Calculated properties

DD-PBE0 on HSE06 geometries predicts that a substitutional silver dopant (Ag_C) in diamond (carbon) (charge 0, spin 3/2, about Td symmetry, nucleus: C with 4 C at 1.54 to 1.56 Å, 2.96 Å from the atom with the most spin, mean of 12 alike) has an isotropic ¹³C hyperfine coupling a of 3.53 MHz, an axial ¹³C hyperfine coupling b (A∥ = a + 2b) of -0.41 MHz and a net spin on the atom (in its Voronoi cell) of 0.015 electrons.

LAK on r2SCAN geometries gives a Ga atom (bonded to 4 O; 2.61 Å from the defect) at an O vacancy (charge +2; the missing O was bonded to 2 Ga and 1 Zn; nearest metals Zn at 2.0 Å, Ga at 2.3 Å, Ga at 2.6 Å, In at 3.0 Å and Ga at 3.7 Å) in amorphous 1:4:1 indium-gallium-zinc oxide (remark: such values missed their lab check; a learned potential made the glass; includes a lasting rearrangement of the glass) a quadrupole coupling C_Q of ⁷¹Ga of 23.4 MHz.

r²SCAN predicts that In2O3 (Ia-3) with Zr on 1.56% of the In sites (4.8×10²⁰ cm⁻³) (periodic array of neutral dopants, site beside 6 O, at the undoped r2SCAN lattice, a competing form, moved to the site beside 6 O, site symmetry -3) (remark: not checked against measurements) has an energy relative to the preferred form with site symmetry 2 of 0.20 eV, a mean nearest-neighbor distance of Zr of 2.117 Å and a displacement of Zr from the lattice site of 0.00 Å.

rev-vdW-DF2 predicts that AlI3 adsorbed on the mixed aluminum/rhodium-terminated (110) face of RhAl already covered with 3.0 CH2CHCH2 species per square nanometer (lateral cell area: 1.01 nm²) has a shortest bond from adsorbate Al to surface Rh of 2.45 Å, a shortest bond from adsorbate I to surface Rh of 2.79 Å and a longest Al-I bond length within the adsorbate of 2.70 Å.

HSE06 gives iridium replacing lanthanum (Ir_La) in hexagonal lanthanum oxide (P-3m1, no. 164) (chemical potentials referenced to the elemental phases) (remark: a hybrid suits this metal reservoir poorly; not checked against measurements) a formation energy with Fermi level in mid gap of 8.41 eV, a most stable charge with Fermi level in mid gap of 0.00 e, a formation energy with Fermi level at valence band top (charge +3) of 3.28 eV, a formation energy with Fermi level at valence band top (charge +2) of 4.80 eV, a formation energy with Fermi level at valence band top (charge +1) of 6.55 eV and a formation energy with Fermi level at valence band top (charge 0) of 8.41 eV.

rev-vdW-DF2//r2SCAN+rVV10 gives AlEt3 adsorbed on hydroxylated wurtzite ZnO(0001), with 5.6 bridging OH per nm² (undissociated, 0.92 molecules/nm²) (remark: not checked against measurements; the slab has an unscreened polarization field; counts from the monomer, though the vapour can be largely dimers; at best metastable, as a reacted form is lower in r2SCAN+rVV10; a bond of the surface opens) an adsorption energy (negative if bound) of -2.32 eV.

r²SCAN gives an O atom (bonded to 1 In, 1 Ga and 2 Zn; 3.71 Å from the defect) at interstitial H (charge +1; as a hydroxyl; nearest metals In at 2.6 Å, In at 2.7 Å, In at 2.8 Å, In at 2.9 Å and Ga at 3.1 Å) in amorphous 4:2:3 indium-gallium-zinc oxide (remark: not checked against measurements; a learned potential made the glass; without the cell's charged background, about 0.2 eV higher per unit of positive charge; with the core hole its sign may differ) an initial-state O 1s binding-energy shift (relative to its element's mean in the defect-free film) of 0.39 eV and an initial-state O 1s binding-energy shift (relative to the same atom without the defect) of 0.03 eV.

r2SCAN+rVV10 predicts that a shorted capacitor of polar (Pca21) Hf0.5Zr0.5O2 (001) between O-ended IrO2(100) electrodes (8 cation planes thick, ordered alloy, rutile IrO2 strained to fit the film, abrupt single-domain model, polarization counted from cubic fluorite, with 1/2 O removed for each outermost cation at its top interface, polarized toward the top interface) (remark: the same calculation in HSE06 missed its lab check; an electrode reconstructed; the film became distorted at an interface) has an electron barrier (interface that the polarization points away from) of 3.65 eV, an electron barrier (interface that the polarization points toward) of 1.78 eV, a hole barrier (interface that the polarization points away from) of 0.95 eV and a hole barrier (interface that the polarization points toward) of 2.82 eV.